First-principles data

Within TASK, an O vacancy with 2 neighboring O replaced by 2 N, near the a-Al2O3/a-InGaZn4O7 interface (a-Al2O3 side of interface 1, d = 0.2 Å) (remark: one site in one model; a metastable level in HSE06; the glass itself may hold the carrier; a nearby site is lower; a lower state of another sort isn't counted; includes a wider rearrangement of the stack; the same calculation in HSE06 missed its lab check) is found to have a defect level (+2/+1) above EV of a-InGaZn4O7 of 0.93 eV and a defect level (+1/0) above EV of a-InGaZn4O7 of 0.98 eV.

an O vacancy near the interface of amorphous HfO2 on amorphous InGaZn4O7 (4.0 Å into the amorphous InGaZn4O7 from interface 2, at a site bonded to 1 Ga + 2 Zn) was studied in HSE06 (remark: one site in one model; one charge is only metastable; the glass itself may hold the carrier; includes a wider rearrangement of the stack; not converged with the cell's size; a lower structure may be missing; this method missed its lab check), where its defect level (+2/+1) above EV of a-InGaZn4O7 equals 3.21 eV, its trap depth below the conduction band of amorphous InGaZn4O7, +2/+1 transition equals -0.73 eV, its defect level (+2/+1) above EV of a-HfO2 equals 3.23 eV, its trap depth below the conduction band of amorphous HfO2, +2/+1 transition equals 2.32 eV, its defect level (+2/0) above EV of a-InGaZn4O7 equals 2.70 eV and its trap depth below the conduction band of amorphous InGaZn4O7, +2/0 transition equals -0.23 eV.